We ran DFT (PBEsol) on the band of the bend of OH bonded to Si (mixed with the Si-O stretch of OH bonded to Si; motion of the slab's own bonds; the 3rd highest in wavenumber of 3 such; one mode per cell) at the reacting site after the step Ta-O-H* + HfCl4 → Ta-O-HfCl3* + HCl (earlier: TaCl5 binds at O-H and loses Cl as HCl, then H2O replaces the grafted group's Cl with OH, releasing HCl (four times)) on hydroxylated α-cristobalite SiO2(101) (single silanols, 4.9 OH/nm²) (1.6 nm² cell) (remark: such values missed their lab check in r2SCAN+rVV10; the product may have lower forms) and found that its harmonic normal-mode frequency is 862 cm^-1. When a Zn atom (bonded to 3 O; to 4 O without the defect; 3.34 Å from the defect) at an O vacancy holding one H (charge +1; as H on metal; the missing O was bonded to 1 Ga and 3 Zn; nearest metals Zn at 1.7 Å, Zn at 2.3 Å, Zn at 2.5 Å, Zn at 2.6 Å and Ga at 3.3 Å) in amorphous gallium-zinc oxide (1:2 Ga:Zn) is calculated with DFT (r2SCAN) (remark: such values missed their lab check; a learned potential made the glass; includes a lasting rearrangement of the glass), the ⁶⁷Zn quadrupole coupling constant (C_Q) is 56.7 MHz and the electric-field-gradient (EFG) asymmetry η is 0.01. We ran rev-vdW-DF2 on O2 adsorbed on Ru(0001) precovered with 5.9 CO per nm² (1.02 nm² cell) (remark: an adsorbed state may be short-lived) and found that its nearest-neighbour O_ads–Ru_surf distance is 1.96 Å and its length of the O–O bond in the adsorbed state is 1.47 Å. We ran HSE06 at r2SCAN's lattice on Ge on C's site next to interstitial H in C (space group Fd-3m) (charge +1, C1 symmetry, local vibrational mode: the 2nd highest of 2) and found that its harmonic frequency calculated in the 96-atom host supercell with one k-point is 1872 cm^-1. We ran r2SCAN-D4//ωB97X-D3(BJ) on the product complex of the gas-phase protolysis Ru(Me-amd)2(CO)2 + H2O2 → Ru(Me-amd)(OOH)(CO)2 + HMe-amd (singlet; HMe-amd: N,N'-dimethylacetamidine, Me-amd: N,N'-dimethylacetamidinate) (remark: not checked against measurements) and found that its enthalpy relative to the separated reactants at 298 K is -78.3 kJ mol⁻¹. When an antiparallel bilayer of MoS2 sliding from AbA BaB to AbA CbC stacking (sites lettered from the bottom, anions in capitals) is calculated with rev-vdW-DF2 (remark: not checked against measurements), the peak shear stress between the layers on leaving the AbA BaB registry is 594 MPa. When a Ga atom (with a share of the trapped electrons; neighbours O at 1.88, 1.90 and 1.94 Å; nearest metal Ga at 2.55 Å; 1.68 Å from the defect) at an O vacancy (charge 0; the missing O was bonded to 2 In and 2 Ga; nearest metals Ga at 1.6 Å, Ga at 1.7 Å, In at 2.6 Å, In at 2.8 Å and Ga at 3.4 Å) in amorphous In-Ga oxide (In:Ga = 2:1) is calculated with r2SCAN ΔSCF (remark: not checked against measurements; a learned potential made the glass; includes a lasting rearrangement of the glass), the XPS chemical shift ΔEb of the Ga 2p level relative to its mean in the defect-free film is 0.08 eV. We ran PBE0-D3(BJ)//ωB97X-D3(BJ) on the gas-phase protolysis Ni(EtCp)2 + N2H4 → Ni(NH2NH)(EtCp) + EtCpH (EtCpH: 1-ethylcyclopentadiene) (remark: the same calculation in ωB97M-V missed its lab check on transition metals' reaction enthalpies) and found that its 298 K reaction enthalpy is 106.1 kJ mol⁻¹.